Calculated properties

Q: What does HSE06 ΔSCF on r²SCAN+rVV10 geometries give for a surface Al atom (bonded to 3 N; 2.0 Å below the adsorbate-free surface's top heavy atom) beside reacted ZnEt2 (split into C2H5Zn (on F) and C2H5 (on Al)) on AlN(0001) with a 3:4 ratio of adsorbed F to top-layer Al (surface coverage 1.00 nm⁻²) (remark: its lab check passed, but had no case like this; the slab has an unscreened polarization field; the slab's own field lowers the top's lines by roughly 0.55 eV against the substrate's; its calibration, in a metal, may not carry over; other products may be lower; less sure, as electrons probably drifted into a level that the hole pulls down)?
A: The Al 2p3/2 BE (vs. E_vac of the adsorbate-free surface, one-point calibration to experiment) is 80.91 eV.